Calculated properties

Formula  Symmetry  Case  Method  Remark  Result
Ta3W2Mo2  Fmmm  -  optPBE-vdW  -  theoretical band gap 0.00 eV
tetragonal La8Ge5Te  I-4  tin atom occupying a germanium lattice site (site 1 of 2), 1/10 substitution  PBEsol  -  density of states within about 0.4 eV of the Fermi level 0.714 states/eV per atom
tetragonal Ni3Sn  I4/mmm  -  BLYP  -  density of states within about 0.2 eV of the Fermi level 0.590 states/eV per atom; mean Fermi velocity 4.349 10⁵ m/s
monoclinic Hg2Ge2P3As  C2  selenium atom occupying a phosphorus lattice site (site 2 of 2), 1/12 substitution  r2SCAN  doubtful  substitution energy 0.12 eV
rhombohedral Sc4Cu2GaAl  R-3m  neutral scandium vacancy (14-fold site), 32-atom simulation cell, with respect to the elemental phases  PBEsol  -  formation energy 2.32 eV
tetragonal YScSb  P4/nmm  (100) surface plane, 10.7-Å-thick slab  HSE06  -  work function 3.56 eV
BaSr4Au2O8  I4/mmm  -  SevenNet-l3i5+D3(BJ) (machine-learned potential)  -  volume 15.8 Å³/atom
EuCoO3 perovskite  -  (001) surface plane, 10.5-Å-thick slab  r2SCAN  -  work function 5.30 eV
ScZrRuCo  P4mm  (110) surface, 9.0 Å film  PBEsol  -  density of states within about 0.2 eV of the Fermi level 0.892 states/eV per atom
tetragonal Hg5S2Te3  I-4m2  (100) surface plane, 8.9-Å-thick slab  rMS-RPBEl  doubtful: the cells may differ in a second way, such as a distortion that only some of them made, so their differences needn't come from the stated change  ionization energy 4.93 eV
Ca3Mg2In2  -  slab cut parallel to the (001) plane, ~10 Å thick, indexed on the ordered crystal's axes, outermost Ca replaced by Ba  r2SCAN  -  work function 2.08 eV
trigonal Pt2S2SeTe  P3m1  chlorine atom occupying a tellurium lattice site (site 2 of 2), 1/6 substitution  r²SCAN+rVV10  -  density of states within about 0.4 eV of the Fermi level 0.249 states/eV per atom